Computed values

Within r2SCAN meta-GGA, CdPdSb (F-43m, #216) is found to have a magnetic moment per atom of 0.00 Bohr magnetons per atom.

Within r2SCAN meta-GGA, AuLuO₂ (P6₃/mmc, #194) is found to have a magnetic moment per atom of 0.00 Bohr magnetons per atom.

Within r2SCAN+rVV10, Li₃S₃Sb (R3m, #160) is found to have a magnetic moment per atom of 0.00 Bohr magnetons per atom.

La₃Zn (Pm-3m, #221) was studied in r2SCANh, where its magnetic moment per atom equals 0.00 Bohr magnetons per atom.